DFT results

Within LAK, a neutral vacant lead site (site 1 of 2) in O9Pb3Ti2Zr (Pmm2) (calculated in a cell of 30 atoms) is found to have a theoretical largest Eg near the Fermi energy of 1.862 eV and a theoretical occupied-unoccupied gap of 1.177 eV. CdMg5Se7Zn (Imm2) was studied in r²SCAN+rVV10, where its theoretical largest Eg near the Fermi energy equals 0.773 eV and its theoretical occupied-unoccupied gap equals 0.773 eV. Within HSE06@PBE, rhombohedral BiAlO3 (R3c) is found to have a theoretical largest Eg near the Fermi energy of 4.049 eV and a theoretical occupied-unoccupied gap of 4.049 eV. Within WC, α-CaF2 is found to have a theoretical largest Eg near the Fermi energy of 7.402 eV and a theoretical occupied-unoccupied gap of 7.402 eV. Measurements on it find a band gap of 12.2 eV.